Simulation summary

Crystal & Space group & Functional & Result & experiment \\
\hline
LaPd$_{2}$O$_{4}$ & I4$_{1}$/a & r2SCAN & E$_{form}$ -1.78 eV atom⁻¹ & - \\
NaMnO$_{2}$ & C2/c & r2SCAN & mass density 4.34 g/cc; E$_{compound}$ − E$_{competing}$ phases 39 meV/atom; atomisation energy per atom 4.53 eV atom⁻¹ & NaMnO2 (β, Pmmn): density 4.2 g/cm³ \\